First-principles data

compound	space group	method	remark	result
monoclinic Cu₂HfMnS₄	Pc	r2SCAN+rVV10	-	energy above competing phases 7 meV/atom
monoclinic AlHLiO	Cm	r2SCAN+rVV10	-	energy above competing phases 56 meV/atom
ZnNiSb2O5	P-1	r2SCAN+U+rVV10	-	energy above competing phases 67 meV/atom
trigonal ordered Ba₀.₆Ca₀.₄O	P3	DFT-r2SCAN	-	energy above competing phases 56 meV/atom
rhombohedral Hg₆S₆Ti₂V	R-3	DFT-r2SCAN	with spin-orbit coupling	energy above competing phases 59 meV/atom
NbFe2Au7	P4/nmm	DFT-r2SCAN	-	energy above competing phases 4 meV/atom
monoclinic Al₄CrCu₈GeO₁₄	Cm	r2SCAN+U	-	energy above competing phases 21 meV/atom
tetragonal C₅TaTc₄WZr₄	P4mm	DFT-r2SCAN	with spin-orbit coupling	energy above competing phases 42 meV/atom
rhombohedral MgN₅SrYZr₂	R3m	DFT-r2SCAN	-	energy above competing phases 60 meV/atom; cohesive energy 5.90 eV/atom
trigonal CuGa₂Si₂	P-3m1	DFT-r2SCAN	-	energy above competing phases 29 meV/atom; states at Fermi level 0.19 per eV per atom
trigonal As₂BeMn₆Nb₆Si₃	P3	DFT-r2SCAN	-	energy above competing phases 1 meV/atom; states at Fermi level 0.35 per eV per atom
monoclinic Cs₅GeH₃N₂O₃	C2/m	DFT-r2SCAN	-	energy above competing phases 4 meV/atom
monoclinic Ir₂O₇V	P2₁/c	r2SCAN+rVV10	-	energy above competing phases 29 meV/atom; cohesive energy 5.45 eV/atom; states at Fermi level 0.35 per eV per atom
tetragonal Ga₂Mn₃Os₃	P-4m2	DFT-r2SCAN	with spin-orbit coupling	energy above competing phases 53 meV/atom
monoclinic O₅SbW	P2₁	r2SCAN+rVV10	-	energy above competing phases 15 meV/atom
orthorhombic SSb₂Se₃Sn	Pmc2₁	r2SCAN+rVV10	-	energy above competing phases 13 meV/atom
triclinic Ag₂Cs₄PS₈V	P1	DFT-HSE06	-	energy above competing phases 5 meV/atom
YCu3Sb3	P63/m	r2SCAN+rVV10	-	energy above competing phases 55 meV/atom; states at Fermi level 0.26 per eV per atom
PbYbSnTe3	P3m1	r2SCAN+rVV10	with spin-orbit coupling	energy above competing phases 52 meV/atom
Y2C3Sb	Pc	r2SCAN+rVV10	-	energy above competing phases 80 meV/atom
triclinic MnO₇RuS	P-1	r2SCAN+U+rVV10	-	energy above competing phases 61 meV/atom; states at Fermi level 0.12 per eV per atom
Ag3AlP2	Pm	r2SCAN+rVV10	-	energy above competing phases 69 meV/atom
ReSi18N30H11	P1	DFT-r2SCAN	-	energy above competing phases 76 meV/atom; cohesive energy 5.27 eV/atom
monoclinic FeO₄Ru	P2₁/c	DFT-r2SCAN	-	energy above competing phases 8 meV/atom